Calculated properties

Formula & Case & Functional & Remark & Barrier height referenced to the adsorbed state [eV] & Energy of the transition state above the separated reactants [eV] & Reverse barrier from the adsorbed products [eV] \\
\hline
hydroxylated m-ZrO$_2$($\bar{1}$11) (4.5 bridging OH nm⁻²) & reaction O-H* + Zr(NEtMe)4 → O-Zr(NEtMe)3* + HNEtMe (first ligand exchange), in-plane supercell area 1.33 nm² & HSE06-D3(BJ)//r²SCAN+rVV10 & r2SCAN+rVV10 missed its lab check on barriers; crowded by its periodic images & 0.42 & -2.24 & 0.99 \\